| Formula | System | Method | Remark | Mean static electronic polarizability [Å³] |
|---|---|---|---|---|
| gaseous Se(NHMe)(NEtMe) | name: (ethylmethylamido)(methylamido)selenium | ωB97M-V without VV10//ωB97X-D3(BJ) | not checked against measurements | 14.5 |
| gaseous SbCl3(py) | name: trichloro(pyridine)antimony | ωB97M-V without VV10//ωB97X-D3(BJ) | not checked against measurements | 22.7 |
| gaseous CoCp(SMe2) | name: (cyclopentadienyl)(dimethyl sulfide)cobalt | ωB97M-V without VV10//ωB97X-D3(BJ) | not checked against measurements | 19.4 |
| gaseous Ti(NHtBu)(OMe)3 | name: (tert-butylamido)trimethoxotitanium | ωB97M-V without VV10//ωB97X-D3(BJ) | not checked against measurements | 22.5 |
| gaseous Pt(CO)2(thf) | name: dicarbonyl(tetrahydrofuran)platinum | ωB97M-V without VV10//ωB97X-D3(BJ) | not checked against measurements | 17.5 |
| gaseous Cr(C2Me2)(CO)4 | name: (2-butyne)tetracarbonylchromium | ωB97M-V without VV10//ωB97X-D3(BJ) | not checked against measurements | 21.0 |
| gaseous W(C2Me2)(CO)5 | name: (2-butyne)pentacarbonyltungsten | ωB97M-V without VV10//ωB97X-D3(BJ) | not checked against measurements | 26.3 |
| gaseous BMe3(SMe2) | name: (dimethyl sulfide)trimethylboron | ωB97M-V without VV10//ωB97X-D3(BJ) | not checked against measurements | 15.4 |